1. bimolecular gas-phase exchange MoCl4 + SiH(CH3)3 → MoHCl3 + SiCl(CH3)3: CCSD(T)//ωB97X-D3(BJ) (remark: not checked against measurements) enthalpy change from reactants to products at 298 K -11.6 kJ/mol
2. the gas-phase oxidative addition WCp2 + SiH4 → WH(SiH3)Cp2: r²SCAN-D4//ωB97X-D3(BJ) (remark: the same calculation in ωB97M-V missed its lab check on transition metals' reaction enthalpies; strong spin-orbit coupling is left out) enthalpy change from reactants to products at 298 K -183.4 kJ/mol
3. bimolecular gas-phase exchange Ga(CH3)3 + SiH2Cl2 → GaH(CH3)2 + SiHCl2CH3: CCSD(T)//ωB97X-D3(BJ) (remark: not checked against measurements) enthalpy change from reactants to products at 298 K -21.3 kJ/mol
4. gas-phase addition reaction of WOF4 with SiH4 giving WH(SiH3O)F4: PW6B95-D3(BJ)//ωB97X-D3(BJ) (remark: not checked against measurements) enthalpy change from reactants to products at 298 K 12.0 kJ/mol
5. gas-phase reaction Pd(acac)2 + NH3 → Pd(NH2)(acac) + Hacac, acac: acetylacetonato: ωB97M-V//PBE0-D3(BJ) (remark: not checked against measurements) reaction enthalpy change, ΔH_rxn (298 K) 166.5 kJ/mol, Gibbs energy change on reaction at 298 K and 1 bar 146 kJ/mol, Gibbs energy change on reaction at 500 K and 1 bar 130 kJ/mol, Gibbs energy change on reaction at 700 K and 1 bar 114 kJ/mol
6. the gas-phase reaction TeH(SiH3) → Te + SiH4: PBE0-D3(BJ) (remark: not checked against measurements; spin-orbit coupling is treated only roughly) reaction enthalpy change, ΔH_rxn (298 K) 166.3 kJ/mol, entropy of reaction at 298 K and 1 bar 90 J/(mol K)
7. gas-phase reaction GeMe3(OMe) → GeHMe3 + HCHO: PBE0-D3(BJ) (remark: not checked against measurements) reaction enthalpy change, ΔH_rxn (298 K) 134.0 kJ/mol, entropy of reaction at 298 K and 1 bar 143 J/(mol K)
8. gas-phase reaction Al(CH3CH(CH2)CH3)I2 → Al(CH3)I2 + CH3CHCH2: CCSD(T)//PBE0-D3(BJ) (remark: not checked against measurements) molar enthalpy of reaction at 298 K 80.5 kJ/mol
9. gas-phase reaction BMe2(NiPr2) → BMe2(NHiPr) + propene: r²SCAN-D4//PBE0-D3(BJ) (remark: not checked against measurements) reaction enthalpy change, ΔH_rxn (298 K) 47.4 kJ/mol
10. gas-phase reaction Al(CH3CH(CH3)O)(CH3)2 + Si(OCH3)(OSiH3)3 → Al(CH3CH(CH3)O)(CH3O)(CH3) + Si(CH3)(OSiH3)3, second reactant: a molecular model of a methoxy group; surface modeled: silica: CCSD(T)//ωB97X-D3(BJ) (remark: not checked against measurements) enthalpy change from reactants to products at 298 K -24.3 kJ/mol
11. the gas-phase oxidative addition Ru(chd)(CO)2 + SiH4 → RuH(SiH3)(chd)(CO)2, chd: 1,3-cyclohexadiene: PW6B95-D3(BJ)//ωB97X-D3(BJ) (remark: the same calculation in ωB97M-V missed its lab check on transition metals' reaction enthalpies; the bond is only partly broken in the product) enthalpy change from reactants to products at 298 K -97.1 kJ/mol
12. the gas-phase reaction CF3C(O)CCOH → OHCCCO + CF3: optB88-vdW//PBE0-D3(BJ) (remark: not checked against measurements) molar enthalpy of reaction at 298 K 255.4 kJ/mol
13. the gas-phase reaction Ga(OtBu) → Ga(OH) + Me2C=CH2: ωB97M(2)//PBE0-D3(BJ) (remark: not checked against measurements) reaction enthalpy change, ΔH_rxn (298 K) 61.9 kJ/mol
14. gas-phase reaction CoF2 + H2 → CoHF + HF: ωB97M(2)//PBE0-D3(BJ) (remark: not checked against measurements) reaction enthalpy change, ΔH_rxn (298 K) 102.5 kJ/mol
15. gas-phase abstraction MoH2Cp2 + O → MoHCp2 + OH: r²SCAN-D4//ωB97X-D3(BJ) (remark: the same calculation in ωB97M-V missed its lab check on transition metals' reaction enthalpies) enthalpy change from reactants to products at 298 K -154.4 kJ/mol
16. gas-phase reaction SiH2Cl2 → SiHCl2 + H: rev-vdW-DF2//PBE0-D3(BJ) (remark: not checked against measurements) molar enthalpy of reaction at 298 K 368.0 kJ/mol
17. insertion RuCl2(CO)3(g) + SiH2(g) → Ru(SiH2Cl)Cl(CO)3(g): PW6B95-D3(BJ)//ωB97X-D3(BJ) (remark: the same calculation in ωB97M-V missed its lab check on transition metals' reaction enthalpies) enthalpy change from reactants to products at 298 K -366.5 kJ/mol
18. gas-phase reaction cyclo[CH2CH2CH2CH2CHCH] → chd + H2, chd: 1,3-cyclohexadiene: optB88-vdW//PBE0-D3(BJ) (remark: not checked against measurements) molar enthalpy of reaction at 298 K 95.8 kJ/mol
19. insertion TiI4(g) + SiH2(g) → Ti(SiH2I)I3(g): r²SCAN-D4//ωB97X-D3(BJ) (remark: the same calculation in ωB97M-V missed its lab check on transition metals' reaction enthalpies) enthalpy change from reactants to products at 298 K -165.6 kJ/mol
20. gas-phase reaction NH3 + SiF(OSiH3)3 → HF + Si(NH2)(OSiH3)3, second reactant: a molecular model of a fluoride; surface modeled: silica: CCSD(T)//ωB97X-D3(BJ) (remark: not checked against measurements) enthalpy change from reactants to products at 298 K 83.7 kJ/mol
21. the gas-phase reaction cyclo[C(CCH2)CHCHCHCH] → cyclo[C(CCH)CHCHCHCH] + H: optB88-vdW//PBE0-D3(BJ) molar enthalpy of reaction at 298 K 345.6 kJ/mol
22. gas-phase reaction SbBr3 + NH3 → SbBr2(NH2) + HBr: CCSD(T)//PBE0-D3(BJ) (remark: not checked against measurements) reaction enthalpy change, ΔH_rxn (298 K) 74.1 kJ/mol
23. gas-phase oxidative addition RhCp(CO) + HI → RhHCpI(CO): PW6B95-D3(BJ)//ωB97X-D3(BJ) (remark: the same calculation in ωB97M-V missed its lab check on transition metals' reaction enthalpies) enthalpy change from reactants to products at 298 K -203.1 kJ/mol
24. gas-phase abstraction Ru(CH2CHCHCH2)(PhEt) + CH3 → Ru(cyclo[C(CHCH3)CHCHCHCHCH])(CH2CHCHCH2) + CH4, PhEt: ethylbenzene: PW6B95-D3(BJ)//ωB97X-D3(BJ) (remark: the same calculation in ωB97M-V missed its lab check on transition metals' reaction enthalpies) enthalpy change from reactants to products at 298 K -75.4 kJ/mol